* CsNaS2 (Imm2): GGA-PBEsol (remark: without LO-TO splitting) top zone-centre optical mode 476 1/cm
* trigonal HfZrSe$_{3}$Te (P3m1, No. 156), uniaxial strain ∥ [1$\bar{1}$00]: -0.75%: HSE06+D3(BJ) V/N 24.7 Å^3/atom
* tetragonal ZnHg$_{4}$Se$_{2}$Te$_{3}$ (I$\bar{4}$m2, No. 119): MACE-MPA-0 (machine-learned potential) minimum optical phonon frequency ω$_{min}$ at the Γ point (imaginary modes negative) 21.57 1/cm
* η-AuSn$_{4}$ (Ccce, No. 68), -1.6% (010) biaxial strain: HISS+SOC D(E) averaged from about 0.2 eV below to about 0.2 eV above E$_{F}$ 0.353 states/eV per atom, mean in-plane normal stress in the tension-positive convention -1.608 GPa
* tetragonal LaZn$_{4}$ (I4/mmm, No. 139): HSE12 computed E$_{gap}$ 0.00 eV
* monoclinic Sc$_{2}$Te$_{2}$Se (Cc, No. 9), +1.5% shear, axes [010] and [001]: HSE computed E$_{gap}$ 1.20 eV
* tetragonal iron disilicide (P4/mmm, No. 123), uniaxially strained by +2% along [001], zero transverse strain: LDA minimum optical phonon frequency ω$_{min}$ at the Γ point (imaginary modes negative) 228.6 1/cm
* orthorhombic Ga$_{2}$AlSbAs$_{2}$ (C222, No. 21): HISS computed E$_{gap}$ 0.00 eV
* tetragonal Ti$_{2}$ZnSn (I4/mmm, No. 139): GGA-PBEsol bulk modulus K 121 GPa
* cubic LiNbIrTl (F$\bar{4}$3m, No. 216): GGA-PBEsol stiffness matrix element C44 83.16 GPa, Poisson's ratio ν$_{H}$ in the Hill approximation 0.342, longitudinal sound speed in the polycrystalline material 4.359 km s⁻¹, speed of sound (shear waves, polycrystal) 2.137 km s⁻¹, Θ$_{D}$ (elastic) 283.8 K
* trigonal Be$_{3}$Zn$_{3}$S$_{4}$Te$_{2}$ (P3m1, No. 156): PET-OMat-S (machine-learned potential) stiffness matrix element C44 29.92 GPa, Poisson's ratio ν$_{H}$ in the Hill approximation 0.265, longitudinal sound speed in the polycrystalline material 5.183 km s⁻¹, speed of sound (shear waves, polycrystal) 2.929 km s⁻¹, Θ$_{D}$ (elastic) 356.9 K
* rhombohedral TiCuAl$_{2}$ (R3m, No. 160): r²SCAN V/N 14.8 Å^3/atom
* TaAs2 (P6222), at 10 GPa: HSE computed E$_{gap}$ 0.00 eV
* Au2Sb (P63/mmc): GGA-PBEsol E$_{f}$ 0.01 eV atom⁻¹
* tetragonal LuTi$_{2}$Co$_{3}$ (P4/mmm, No. 123): r²SCAN computed E$_{gap}$ 0.00 eV
* tetragonal MgAl$_{2}$Se$_{4}$ (I$\bar{4}$2m, No. 121): GGA-PBEsol E$_{f}$ -0.93 eV atom⁻¹
* orthorhombic Ti$_{3}$Si (Pmmn, No. 59): PBEsol+SOC D(E) averaged from about 0.2 eV below to about 0.2 eV above E$_{F}$ 0.769 states/eV per atom
* trigonal InAlSb$_{2}$ (P3m1, No. 156): LDA E$_{f}$ -0.10 eV atom⁻¹
* CdY3C (Pm-3m): MACE-MPA-0 (machine-learned potential) bulk modulus K 72 GPa
* tetragonal Nb$_{2}$VMn$_{3}$ (P4/mmm, No. 123): WC D(E) averaged from about 0.4 eV below to about 0.4 eV above E$_{F}$ 0.565 states/eV per atom
* monoclinic Pd$_{2}$InF$_{8}$ (C2/m, No. 12), uniaxial strain ∥ [010]: +0.5%: PET-MAD-S 1.6 (machine-learned potential) minimum optical phonon frequency ω$_{min}$ at the Γ point (imaginary modes negative) 69.26 1/cm
* tetragonal LiCuIn$_{2}$Te$_{4}$ (I$\bar{4}$2m, No. 121): r2SCAN+D3(BJ)-ATM (remark: doubtful) static dielectric constant ε$_{0}$ 11.5
* monoclinic CaOBr (C2/m, No. 12): mBEEF (remark: doubtful: it includes the strain energy of another functional's geometry) E$_{f}$ -2.28 eV atom⁻¹
* orthorhombic AlB$_{2}$P$_{2}$As (Imm2, No. 44): PBE0 computed smallest valence-to-conduction band gap at the same k-point 1.783 eV
* trigonal Zn$_{4}$SeTe$_{3}$ (P3m1, No. 156): r²SCAN effective mass of electrons 0.14 m_0
* monoclinic W$_{2}$Se$_{3}$Te (Cm, No. 8): r2SCAN+D3(BJ) crystallographic density D$_{x}$ 9.257 g/cm^3, mean nearest-neighbour distance 2.560 Å, mean interatomic distance between selenium and its 3 nearest neighbouring atoms 2.534 Å
* tetragonal Mg$_{2}$CdZnTe$_{4}$ (I$\bar{4}$, No. 82): GGA-PBEsol bulk modulus K 40 GPa
* trigonal IrAl$_{3}$ (P$\bar{3}$m1, No. 164): r²SCAN D(E) averaged from about 0.2 eV below to about 0.2 eV above E$_{F}$ 0.386 states/eV per atom, Drude ħω_p (rms average over x, y and z) 6.388 eV, basal-plane Drude plasma energy ħω_p 6.499 eV, Drude plasma frequency for light polarized along c 6.162 eV, (ρλ)_avg over directions 10.07 10⁻¹⁶ Ω m², basal-plane resistivity scaling figure of merit (ρ$_{0λ}$) 9.802 10⁻¹⁶ Ω m²
* monoclinic SrMg$_{3}$SnN$_{4}$ (Cm, No. 8), +0.75% (001) biaxial strain: GGA-PBEsol computed smallest valence-to-conduction band gap at the same k-point 0.978 eV
* NbPtAl2 (P4/mmm), -0.75% uniaxial strain along [001]: r²SCAN minimum optical phonon frequency ω$_{min}$ at the Γ point (imaginary modes negative) 100.5 1/cm
* trigonal MgTlO$_{6}$Br (P312, No. 149): MACE-MPA-0 (machine-learned potential) stiffness matrix element C44 33.39 GPa, Poisson's ratio ν$_{H}$ in the Hill approximation 0.332, longitudinal sound speed in the polycrystalline material 5.171 km s⁻¹, speed of sound (shear waves, polycrystal) 2.593 km s⁻¹, Θ$_{D}$ (elastic) 376.3 K
* rhombohedral La$_{2}$AsTe (R$\bar{3}$m, No. 166), -1% (11$\bar{2}$0) biaxial strain: GGA-PBEsol (remark: without LO-TO splitting) top zone-centre optical mode 182 1/cm